Simulation summary

| Formula | Space group | System | Theory | Remark | Result |
|---|---|---|---|---|---|
| Ni4SiGe3 | Pm | - | r²SCAN | - | mean Ni–neighbor distance (10 nearest neighbors) 2.539 Å |
| Ga2In2P2SbAs | Pmm2, orthorhombic | 1/1 superlattice | MACE-MPA-0 (machine-learned potential) | - | compression modulus 58 GPa |
| InGaSe2 | - | sheet, two layers, parallel, Se over Ga | PBE+D3 | doubtful: it includes the strain energy of another functional's geometry | binding energy per unit area between the two layers 0.269 J m⁻² |
| YAlSi | Cmcm | - | rSCAN | - | mean density of states in a window of roughly ±0.4 eV centred on EF 0.275 states/eV per atom |